Within r2SCAN+rVV10, C$_{11}$H$_{12}$FIN$_{4}$O$_{3}$ (space group P1) is found to have an effective mass of holes at 17° to the b-axis of 1.7 m₀, a m* of holes at 23° from the normal to (100) of 2.8 m₀ and a m$_{h}$* (5° from c*) of 19 m₀.

Within DFT (r2SCAN), V$_{2}$Pd$_{9}$Ag (space group P4/mmm) is found to have a ΔE$_{f}$ of -0.2 eV per atom.

Within DFT (r2SCAN), Ca$_{3}$SnF$_{2}$ (space group Cmcm) is found to have an elastic modulus c$_{44}$ of 31.6 GPa, an elastic modulus c$_{55}$ of 38.5 GPa and an elastic modulus c$_{66}$ of 25.4 GPa.

Mg$_{2}$PtIrO$_{8}$ (space group Cmmm) was studied in DFT (r2SCAN), where its elastic modulus c$_{44}$ equals 58.7 GPa, its elastic modulus c$_{55}$ equals 110 GPa and its elastic modulus c$_{66}$ equals 21.9 GPa.

GaTaVO$_{6}$ (space group P4$_{2}$nm) was studied in r2SCAN+U, where its θ$_{CW}$ equals -10 K.

Within r2SCAN+U, CrZrNbO$_{6}$ (space group P4$_{2}$nm) is found to have a θ$_{CW}$ of -8.8 K.

RbSe$_{3}$S (space group P$\bar{1}$) was studied in r2SCAN+rVV10, where its electron effective mass m$_{e}$* (4° off the b-axis) equals 0.29 m₀, its electron effective mass along a direction 3° from the reciprocal axis c* equals 1.5 m₀ and its m$_{e}$* (5° from [100]) equals 6.7 m₀.

Within DFT (r2SCAN), Au$_{5}$InSi (space group P4/mmm) is found to have a mean atomic volume of 18 Å3/atom.